DFT results

Crystal	System	Theory	Remark	Energy relative to the polar Pca21 phase [meV per formula unit]
P21/c HfO2 with 12.5% of the cations replaced by B, charge-balanced by O vacancies at 3.12% site concentration	cell and ions relaxed to zero stress, single Hf28B4O62 SQS cell	r2SCAN+rVV10	not checked against measurements	-61.4
P21/c ZrO2 with 18.8% of the cations replaced by Al, charge-balanced by O vacancies at 4.69% site concentration	cell and ions relaxed to zero stress, single Zr26Al6O61 SQS cell	r2SCAN+rVV10	not checked against measurements; the polar phase is strongly distorted	-66.4
tetragonal (P42/nmc) ZrO2 with La on 3.12% of the cation sites, Gd on 3.12% of the cation sites and compensating vacancies on 1.56% of the O sites	stress-free, one quasi-random Zr30LaGdO63 cell	HSE06 on r2SCAN+rVV10 geometries	the same calculation in r2SCAN+rVV10 missed its lab check	3.3
P42/nmc-phase Hf0.5Zr0.5O2 whose cation sites are 12.5% Gd and whose O sites are 3.12% vacant, the vacancies compensating the dopant	cell and ions relaxed to zero stress, single Hf14Zr14Gd4O62 SQS cell	DFT-r2SCAN	the same calculation in r2SCAN+rVV10 missed its lab check; the tetragonal cell is distorted, and is tetragonal only on average; nearer to cubic than to tetragonal	-18.5
P42/nmc-phase ZrO2 with 3.12% La and 3.12% Al cation substitution, compensated by vacancies on 1.56% of the O sites	cell and ions relaxed to zero stress, single Zr30LaAlO63 SQS cell	DFT-r2SCAN	the same calculation in r2SCAN+rVV10 missed its lab check	-11.5
P42/nmc tetragonal ZrO2 containing 6.25% aluminum and 6.25% tantalum on the metal sites	cell and ions relaxed to zero stress, single Zr28Al2Ta2O64 SQS cell	DFT-r2SCAN	the same calculation in r2SCAN+rVV10 missed its lab check	-2.2
tetragonal (P42/nmc) ZrO2 with Be on 3.12% of the cation sites and compensating vacancies on 1.56% of the O sites	stress-free, one quasi-random Zr31BeO63 cell	DFT (LDA)	the same calculation in r2SCAN+rVV10 missed its lab check	-24.5
lanthanum and yttrium co-doped monoclinic ZrO2 (P21/c) on 3.12% and 3.12% of cation sites respectively, with 1.56% of O sites vacant for charge compensation	cell and ions relaxed to zero stress, single Zr30LaYO63 SQS cell	r2SCAN+rVV10	not checked against measurements	-16.8